First-principles data

La4Ag2O (I4/mmm) was studied in MACE-MPA-0 (machine-learned potential), where its bulk elastic modulus equals 53 GPa.
Ga2PbTe4 (C2/m) was studied in r2SCAN meta-GGA, where its bulk elastic modulus equals 20 GPa.